optB88-vdW//rev-vdW-DF2 gives Rh(hfac)(CO)2 adsorbed on Rh(211) precovered with 1.1 hfac per nm² (1.78 nm² cell, hfac: hexafluoroacetylacetonate) (remark: the same calculation in rev-vdW-DF2 missed its lab check on clean surfaces) a ΔE_ads (negative for stable adsorption) of -3.36 eV.
HSE06 predicts that Cl incorporated on the O sublattice next to Si incorporated on the Zr sublattice in monoclinic O2Zr (most stable configuration of each charge state) (remark: not checked against measurements) has a ΔE_form at ε_vol = -1.5% (hydrostatic), q = -1, EF at VBM of 94 meV, a ΔE_form at ε_vol = +1.5% (hydrostatic), q = -1, EF at VBM of -89 meV, a change in defect formation energy at -2% biaxial strain in the (001) plane for charge state -1, with the Fermi level at the VBM of 258 meV, a change in defect formation energy at +2% biaxial strain in the (001) plane for charge state -1, with the Fermi level at the VBM of -253 meV, a change in defect formation energy at -1% strain under uniaxial stress along [100], charge state -1, Fermi level at the VBM of 22 meV and a change in defect formation energy at +1% strain under uniaxial stress along [100], charge state -1, Fermi level at the VBM of -22 meV.
ωB97M-V//ωB97X-D3(BJ) gives gaseous Ti(CF3)4 (name: tetrakis(trifluoromethyl)titanium) an energy change of the anion on relaxation from the neutral geometry of -0.67 eV.
PBEsol gives the band of the antisymmetric C-H stretch of CH3 bonded to Hf (2 modes per cell) at the reacting site after the step O-H* + Hf(MeCp)2Me(OMe) → O-Hf(MeCp)2Me* + MeOH on hydroxylated (101) face of α-cristobalite SiO2 with 4.9 OH nm⁻² present as single silanols (slab model with a cell area of 1.6 nm²) (remark: not checked against measurements; the product may have lower forms; rough, from few k-points) an in-plane IR intensity per cell (x + y) of 11 km/mol.
r2SCAN predicts that a Zn atom (bonded to 4 O; 2.63 Å from the defect) at interstitial H (charge +1; as a hydroxyl; nearest metals Ga at 2.6 Å, Zn at 2.6 Å, In at 2.7 Å, In at 2.7 Å and In at 2.7 Å) in In-Ga-Zn oxide (amorphous, 2:3:1 metal atomic ratio) (remark: not checked against measurements; a learned potential made the glass; the structure isn't a minimum in HSE06; includes a lasting rearrangement of the glass; without the cell's charged background, about 0.2 eV higher per unit of positive charge; with the core hole its sign may differ) has a Zn 1s binding energy shift in the initial-state approximation, relative to the Zn mean in the pristine film of 0.27 eV and a defect-induced initial-state shift in the Zn 1s binding energy of the same atom of 0.35 eV.
r2SCAN predicts that the Ti_Co-O_i pair in cubic Co [Fm-3m] (separated by 1.89 Å, 4 host atoms adjacent to both, 5 Co around O, 108-site supercell) (remark: not checked against measurements; r2SCAN overstates cobalt's moment) has a binding energy of the complex (positive if association is favoured) of 0.906 eV.
binary-encounter-Bethe (BEB) theory on G0W0 levels//ωB97X-D3(BJ) gives gaseous PtF4 (name: platinum tetrafluoride) (remark: not checked against measurements) an electron-impact TICS at 200 eV of 8.92 Å², an electron-impact TICS at 500 eV of 5.91 Å² and an electron-impact TICS at 1000 eV of 3.76 Å².
PBEsol on r²SCAN geometries gives vacancy-mediated Ge diffusion in hexagonal NNb [P-6m2] (substitutional on the Nb site, paired with V_Nb) (remark: not checked against measurements; activation energies built on it missed their lab check) a migration barrier within the (001) plane of 2.41 eV, an upper bound on the barrier to 3D long-range migration, Em of 3.44 eV and a peak energy of the highest impurity–vacancy exchange step, measured from the most strongly bound impurity–vacancy pair of 0.09 eV.